HSE06 predicts that a substitutional Pr impurity at the Ca site in langasite-type Ca3Al3NbSi2O14 (remark: further charges may be stable; 4f levels left out) has a transition level above valence band (+1/0) of 4.63 eV and a transition level below conduction band (+1/0) of 0.97 eV.
r2SCAN with HSE06 band edges gives a substitutional Mo impurity at the Al site in wurtzite AlN (in the growth that favours it most) a formation energy with Fermi level in mid gap of 2.50 eV.